Computed values

* tetragonal InHgAsSe (space group P-4m2): r2SCAN+rVV10 bulk modulus 54 GPa